First-principles data

Within r2SCAN+rVV10, Zr(NMe2)4 adsorbed on bare Pt(111) (coverage 0.94 per nm², intact) is found to have a min. d(Zr–Pt), adsorbate Zr to surface Pt of 2.82 angstrom, a min. d(N–Pt), adsorbate N to surface Pt of 2.09 angstrom, a largest change in Zr-N bond length on adsorption of 0.322 angstrom and a largest change in C-N bond length on adsorption of 0.025 angstrom.